First-principles data

Calculations on CuZn2S2I [P3m1] with r2SCAN yield a cell volume per atom of 22 Å3/atom.
Calculations on CaGaB2O5(OH) [Pna2_1] with r2SCAN yield a conduction-band density of states effective mass of 0.54 m0, a hole density-of-states effective mass of 11.72 m0, a minimum CB to CB+1 separation ΔE_min around the CBM of 0.59 eV, a m*_e along the lightest axis of 0.53 m0, an effective electron mass m_n* in the direction of largest mass of 0.55 m0 and an abs(E_c↑ − E_c↓) of 0.00 eV.
With r2SCAN, we obtain for ZnNi(BO3)2 [R-3] an enthalpy of formation of -1.8 eV/atom.
With r2SCAN, we obtain for Li2Zn4O5 [Pnnm] a cell volume per atom of 11 Å3/atom.
With r2SCAN, we obtain for lutetium borate [P-62c] a shear modulus of 49 GPa and a Young's modulus E of 128 GPa.
With r2SCAN, we obtain for SrSn3 [R-3m] an enthalpy of formation of -0.4 eV/atom.
Calculations on SrPd2Sn [R-3m] with PBEsol yield a cell volume per atom of 23 Å3/atom.
Calculations on barium thiosilicate [Pnma] with HSE06 yield a computed direct gap E_g^dir of 4.09 eV and a computed E_g^SOC of 4.08 eV.
Calculations on AgZnF5 [C2/c] with r2SCANh yield an enthalpy of formation of -1.8 eV/atom.
With r2SCAN+U, we obtain for TaWO2F4 [I4/m] an enthalpy of formation of -2.8 eV/atom.
Calculations on NbMnCo2 [Fm-3m] with PBEsol yield an intrinsic (phonon-limited) resistivity along the easy transport direction at 300 K of 15.73 μΩ cm, an average current spin polarisation with electron–phonon scattering alone of -28 %, a magnitude of the average transport spin polarization (electron–phonon scattering only) of 28 % and a max. current spin polarization P_max over all directions (e–ph scattering only) of 28 %.
Calculations on CsScBr4 [P2_1/c] with HSE06 yield a computed energy gap of 4.5 eV.